| Crystal | Symmetry | Method | Electron-phonon mass enhancement parameter λ |
|---|---|---|---|
| LiLaMg2 | F-43m, No. 216 | linear response in PBEsol | 0.17 |